Calculated properties

PbSnBr2I2 [Pm], +2.4% biaxial strain in the (001) plane | rev-vdW-DF2 | longest Sn bond length in the first coordination shell 3.324 Å | out-of-plane strain ε⊥ for the (001) orientation -2.686 %
SnGeO2 [No. 36] | rev-vdW-DF2 | longest Sn bond length in the first coordination shell 2.471 Å
Ag5CuSn2 [No. 71], +0.8% (010) biaxial strain | PBE | longest Sn bond length in the first coordination shell 3.642 Å | out-of-plane strain ε⊥ for the (010) orientation -0.855 %
SnSiGe2 [No. 6], uniaxial strain ε = -1% along [001] | PBEsol | longest Sn bond length in the first coordination shell 2.654 Å | average strain perpendicular to the loading direction 0.203 %
SnGe3Se4 [No. 6], uniaxial strain ε = +1% along [100] | rev-vdW-DF2 | longest Sn bond length in the first coordination shell 2.809 Å | average strain perpendicular to the loading direction -0.305 %
Ge2SnSiO8 [No. 71], -2.4% (010) biaxial strain | PBEsol | longest Sn bond length in the first coordination shell 2.008 Å | out-of-plane strain ε⊥ for the (010) orientation 0.971 %
Pb2TiSnO6 [No. 25], at 2 GPa | PBEsol | longest Sn bond length in the first coordination shell 2.114 Å | relative volume variation -1.603 %
HfSn3O8 [No. 47], +1.5% (010) biaxial strain | PBEsol | longest Sn bond length in the first coordination shell 2.110 Å | out-of-plane strain ε⊥ for the (010) orientation -0.612 %
Cu4In3Sn [No. 25], uniaxial strain ε = +1% along [100] | PBE | longest Sn bond length in the first coordination shell 2.829 Å | average strain perpendicular to the loading direction -0.294 %
SnSi11 [No. 21], +1.5% (001) biaxial strain | r²SCAN | longest Sn bond length in the first coordination shell 2.819 Å | out-of-plane strain ε⊥ for the (001) orientation -1.017 %
PtSn4 [Ccce], -2% biaxial strain in the (001) plane | PBEsol | longest Sn bond length in the first coordination shell 2.981 Å | out-of-plane strain ε⊥ for the (001) orientation 1.300 %
Sn3Ge3Se3TeS2 [Amm2] | PBEsol | longest Sn bond length in the first coordination shell 3.162 Å
CdSnSbBi [No. 25], -1% (100) biaxial strain | rev-vdW-DF2 | longest Sn bond length in the first coordination shell 3.620 Å | out-of-plane strain ε⊥ for the (100) orientation 1.303 %
orthorhombic tin selenide [No. 62], -2.4% (100) biaxial strain | rev-vdW-DF2 | longest Sn bond length in the first coordination shell 2.824 Å | out-of-plane strain ε⊥ for the (100) orientation 1.056 %
SnWO5 [No. 8], +0.75% (001) biaxial strain | r²SCAN | longest Sn bond length in the first coordination shell 2.137 Å | out-of-plane strain ε⊥ for the (001) orientation -0.534 %
Sn3Ge3N8 [C2], -0.5% uniaxial strain along [100] | r²SCAN | longest Sn bond length in the first coordination shell 2.074 Å | average strain perpendicular to the loading direction 0.124 %
GeSnO4 [No. 65], uniaxial strain ε = +3% along [010] | PBEsol | longest Sn bond length in the first coordination shell 2.150 Å | average strain perpendicular to the loading direction -0.219 %
Ag3Cu3Sn2 [No. 6], uniaxial strain ε = -1% along [001] | r²SCAN | longest Sn bond length in the first coordination shell 3.060 Å | average strain perpendicular to the loading direction 0.400 %
SnSi4C5 [No. 44], -1.5% (001) biaxial strain | PBE | longest Sn bond length in the first coordination shell 2.154 Å | out-of-plane strain ε⊥ for the (001) orientation 1.048 %
tin monosulfide [No. 62], -1.6% (010) biaxial strain | PBEsol | longest Sn bond length in the first coordination shell 2.683 Å | out-of-plane strain ε⊥ for the (010) orientation 1.050 %
Sn2GeSi3N8 [No. 6], +2.4% (001) biaxial strain | PBEsol | longest Sn bond length in the first coordination shell 2.057 Å | out-of-plane strain ε⊥ for the (001) orientation -1.913 %
Sr2TiSnO6 [No. 25] | PBEsol | longest Sn bond length in the first coordination shell 2.052 Å
Sn3GeSi8 [Cm], +2% uniaxial strain along [010] | PBEsol | longest Sn bond length in the first coordination shell 2.618 Å | average strain perpendicular to the loading direction -0.472 %
tin monoxide [No. 31], -2% (010) biaxial strain | r2SCAN+rVV10 | longest Sn bond length in the first coordination shell 2.124 Å | out-of-plane strain ε⊥ for the (010) orientation 0.610 %
Si4CSn3 [No. 6], uniaxial strain ε = +2% along [010] | r²SCAN | longest Sn bond length in the first coordination shell 2.767 Å | average strain perpendicular to the loading direction -0.550 %
Sn5Ge11 [No. 25], +1.5% (010) biaxial strain | PBEsol | longest Sn bond length in the first coordination shell 2.673 Å | out-of-plane strain ε⊥ for the (010) orientation -0.909 %
Ag2Cu3NiSn2 [No. 6], +1.5% (100) biaxial strain | PBE | longest Sn bond length in the first coordination shell 3.189 Å | out-of-plane strain ε⊥ for the (100) orientation -1.871 %
Zn2HfSnO6 [No. 14], -3% (010) biaxial strain | PBEsol | longest Sn bond length in the first coordination shell 2.068 Å | out-of-plane strain ε⊥ for the (010) orientation 2.406 %
SnSi3CGe3 [No. 8], uniaxial strain ε = -1% along [100] | PBEsol | longest Sn bond length in the first coordination shell 2.245 Å | average strain perpendicular to the loading direction 0.225 %
SnGe4SSe4 [C2/m], +1% biaxial strain in the (001) plane | PBEsol | longest Sn bond length in the first coordination shell 2.919 Å | out-of-plane strain ε⊥ for the (001) orientation -0.615 %
Ni3Sn2Bi2 [No. 12], -0.75% (001) biaxial strain | PBEsol | longest Sn bond length in the first coordination shell 2.799 Å | out-of-plane strain ε⊥ for the (001) orientation 0.786 %
BaSnP2O8 [No. 12], uniaxial strain ε = -4.5% along [010] | PBE | longest Sn bond length in the first coordination shell 2.060 Å | average strain perpendicular to the loading direction 1.874 %